HSE06 predicts that a (101) surface slab of Ti5Sb3 (about 7 Å thick) has a work function of 3.99 eV.
r2SCAN+rVV10 gives the Co3Pd(100) surface in I4/mmm, tetragonal (7.2 Å film) a work function of 4.63 eV.
r2SCAN+rVV10 predicts that the CaNiCN(100) surface in P4/nmm, tetragonal (8.6 Å film) has a work function of 2.93 eV.
r²SCAN predicts that a neutral Sn vacancy (site 2 of 2) in a sheet of HfNbSn2S8 (36-atom cell) (remark: doubtful) has a work function of 6.56 eV.
LDA gives Zn substituting for Cu in a sheet of CuC4N2H4Cl2 (1 in 4) (remark: doubtful: the run may have ended in a false, metastable or unconverged electronic or spin state) a work function of 5.20 eV.
optB88-vdW gives a (11-20) film of CaNbB4 (about 8 Å thick, with Mg for the outermost Ca) a work function of 4.58 eV.
HSE06 gives the Y2Pt4InGa(10-10) surface in P-3m1, trigonal (7.7 Å film) (remark: doubtful) a work function of 3.83 eV.
r²SCAN predicts that the Au6Sn3Bi(010) surface in Cmc21, orthorhombic (10.8 Å film) has a work function of 4.53 eV.
r²SCAN gives Ge_As in a sheet of AsP (1 in 24) a work function of 5.33 eV.
HISS gives the Au6Ag2In(100) surface in C2/m, monoclinic (8.7 Å film) (remark: doubtful) a work function of 4.67 eV.
LDA predicts that the KNaTeBr6(11-20) surface in P312, trigonal (3.7 Å film) has a work function of 6.18 eV.
HSE06 gives a (101) surface slab of Ti3MoCo2 (about 9 Å thick ({310} on the underlying cubic axes), with Rh for the outermost Co) (remark: doubtful) a work function of 3.86 eV.
HSE06 gives a (010) surface slab of Sc5HfZn6 (about 14 Å thick ({110} on the underlying cubic axes), with Zr for the outermost Sc) a work function of 4.16 eV.
PBEsol gives the CaMgNi2In4(010) surface in Amm2, orthorhombic (10.5 Å film) a work function of 3.96 eV.
HSEsol predicts that the (10-10) surface of ZrNi2Sn in P63/mmc (3.7 Å film) (remark: doubtful) has a work function of 3.62 eV.
HISS gives the (11-20) surface of Ti2AlC in R3m (6.1 Å film) a work function of 3.06 eV.